formula; system; functional; remark; result
amorphous SiO2 with 4.1 OH per nm²; "reaction CoCp(CO)2 → Co(C5H5)(CO)* + CO (CoCp(CO)2 = dicarbonyl(cyclopentadienyl)cobalt) at a full inhibitor layer of bis(dimethylamino)dimethylsilane (bound by SiMe2(NMe2)2 + H* → SiC4H12N* + C2H7N; 2.1 per nm²), 1.45 nm² cell"; optB88-vdW//r2SCAN+rVV10; "not checked against measurements; one patch of a glass that a learned potential made; the slab has a lower form"; "E(adsorbed products) − E(separated reactants) 1.23 eV; net reaction energy with reactants and products at infinite separation 1.47 eV"
bare TiN(100); "reaction [C7H6O]* + Ru(tmm)(CO)3 → [C7H6O]Ru(tmm)(CO)2* + CO (Ru(tmm)(CO)3 = tricarbonyl(trimethylenemethane)ruthenium) at a full inhibitor layer of benzaldehyde (bound by benzaldehyde → benzaldehyde*; 2.2 per nm²), 1.78 nm² cell"; optB88-vdW//r2SCAN+rVV10; "not checked against measurements; its electronic state is in doubt; other bonds change too"; E(adsorbed products) − E(separated reactants) 0.48 eV
amorphous HfO2 film surface with an areal OH density of 6.7/nm²; "reaction GaCl3 → GaCl2* + Cl* at a full inhibitor layer of (dimethylamino)trimethylsilane (bound by SiMe3(NMe2) + H* → SiC3H9* + C2H7N; 2.5 per nm²), less one molecule per cell,, 1.19 nm² supercell"; rev-vdW-DF2//r2SCAN+rVV10; "not checked against measurements; one patch of a glass that a learned potential made"; E(adsorbed products) − E(separated reactants) -1.77 eV
H/Ru(0001) (θ = 1 ML, fcc hollows); "reaction RuCp2 → C10H9Ru* + H* (by C-H scission; RuCp2 = bis(cyclopentadienyl)ruthenium), 1.01 nm² supercell"; rev-vdW-DF2//r2SCAN+rVV10; not checked against measurements; adsorbed-product state energy with respect to the isolated reactants (with annealing of the surface) 0.70 eV
amorphous MoO3 slab with a surface OH density of 4.1 per nm², modeling the native oxide on molybdenum; "reaction O-H* + Ru(tmm)(CO)3 → O-Ru(CO)3(tmm·H)* (Ru(tmm)(CO)3 = tricarbonyl(trimethylenemethane)ruthenium) at a full inhibitor layer of bis(dimethylamino)dimethylsilane (bound by SiMe2(NMe2)2 + H* → SiC4H12N* + C2H7N; 2.0 per nm²), 1.46 nm² supercell"; HSE06-D3(BJ)//r2SCAN+rVV10; "not checked against measurements; one patch of a glass that a learned potential made"; E(adsorbed products) − E(separated reactants) 0.10 eV
θ-TaN(0001), with a full layer of NH in the places of the next N; reaction N-H* + Hf(NMe2)4 → N-Hf(NMe2)3* + HNMe2 (Hf(NMe2)4 = tetrakis(dimethylamido)hafnium), 0.89 nm² cell; rev-vdW-DF2//r2SCAN+rVV10; "not checked against measurements; a structure isn't fully relaxed; its electronic state is in doubt; the gaseous product is hardly bound there"; E(adsorbed products) − E(separated reactants) -0.57 eV
amorphous Si3N4 film surface with NH2 and NH site densities of 4.3 and 4.3 nm⁻², respectively; "reaction [C6H5O]* + Hf(NMe2)4 → NMe2* + [C6H5O]Hf(NMe2)3 (Hf(NMe2)4 = tetrakis(dimethylamido)hafnium) at a full inhibitor layer of phenol (bound by phenol → C6H5O* + H*; 1.7 per nm²), less one molecule per cell,, 1.16 nm² supercell"; HSE06-D3(BJ)//r2SCAN+rVV10; "not checked against measurements; its edge-sharing tetrahedra may be unusually reactive; one patch of a glass that a learned potential made; the slab has a lower form"; "E(adsorbed products) − E(separated reactants) -1.43 eV; net reaction energy with reactants and products at infinite separation -0.16 eV"
clean (110) facet of Mo; "reaction MoF6 → MoF5* + F* at a full inhibitor layer of acetic acid (bound by AcOH → C2H3O* + O* + ½ H2; 3.9 per nm²), 1.54 nm² supercell"; r2SCAN+rVV10; "not checked against measurements; other bonds change too"; E(adsorbed products) − E(separated reactants) -2.22 eV